First-principles data

According to DFT (PBEsol), BeZnSeTe [P3m1] (biaxially strained by -0.5% in the (0001) plane) has a K_0 of 65 GPa.

According to DFT (PBEsol), TiWC (titanium tungsten carbide) [P3m1] has a K_0 of 257 GPa.

Experiment gives GaSb (F-43m) a bulk modulus of 55 GPa (cubic). At the DFT (PBEsol) level, gallium antimonide shows a K_0 of 50 GPa.

Experimentally, AlP (F-43m) has a bulk modulus of 95 GPa. According to DFT (PBEsol), cubic aluminum phosphide has a K_0 of 87 GPa.

At the SevenNet-l3i5 (machine-learned potential) level, K2CaF4 (potassium calcium fluoride) [I4/mmm] shows a K_0 of 36 GPa.

According to DFT (PBEsol), AlBNP [P3m1] (uniaxial strain ∥ [1-100]: -1.5%) has a K_0 of 178 GPa.

Experimentally, KI (Fm-3m) at ambient pressure has a bulk modulus of 11.9 GPa (single crystal, 298 K, from single-crystal elastic constants). At the DFT (PBEsol) level, B1 potassium iodide (P = 4 GPa) shows a K_0 of 30 GPa.

According to MACE-MPA-0 (machine-learned potential), the Ta-Co-Ag compound TaCo2Ag [P4/mmm] has a K_0 of 209 GPa.